interstitial Pd inside the layer in free-standing monolayer 2H-MoSe2 by r2SCAN+rVV10 (remark: the same atoms are lower as another defect; such values missed their lab check) → transition level above valence band (+2/+1) -0.34 eV, transition level below conduction band (+2/+1) 1.91 eV, transition level relative to the vacuum level (+2/+1) -5.92 eV, transition level above valence band (+1/0) 0.47 eV, transition level below conduction band (+1/0) 1.10 eV, transition level relative to the vacuum level (+1/0) -5.11 eV